{"formula": "amorphous mixed oxide of indium, gallium and zinc in the atomic proportions 1:4:1", "case": "O atom (bonded to 3 Ga; 3.51 Å from the defect) at interstitial H (charge +1; as a hydroxyl; nearest metals Ga at 2.5 Å, In at 2.7 Å, Ga at 2.8 Å, In at 3.1 Å and Ga at 3.2 Å)", "xc": "HSE06 on r²SCAN geometries", "remark": "such values missed their lab check; a learned potential made the glass", "quadrupole coupling C_Q of ¹⁷O [MHz]": 6.78}
{"formula": "t-phase (P42/nmc) ZrO2 with Y and Ce dopants on 6.25% and 3.12% of the cation sites and compensating vacancies on 1.56% of the O sublattice", "case": "0 GPa, Zr29Y2CeO63 quasirandom supercell, single configuration", "xc": "r²SCAN+rVV10", "remark": "this method missed its lab check", "energy relative to the polar Pca21 phase [meV per formula unit]": -4.6}
{"formula": "NbAl3", "sg": "I4/mmm", "case": "H migration by the interstitial mechanism, no tunneling, in the fastest direction, within the (001) plane, under 1 bar of H2, as if the solution stayed dilute and no compound formed", "xc": "r²SCAN+rVV10 + harmonic transition-state theory on rescaled r²SCAN geometries and vibrations", "remark": "not checked against measurements", "log10 of the permeability in atoms/(m s) (100 °C)": 5.8, "log10 of the permeability in atoms/(m s) (400 °C)": 11.9, "log10 of the permeability in atoms/(m s) (800 °C)": 14.6}
{"formula": "IrF adsorbed on Ir(111)", "xc": "rev-vdW-DF2", "shortest bond from adsorbate Ir to surface Ir [Å]": 2.45, "Ir-F bond length within the adsorbate [Å]": 1.88}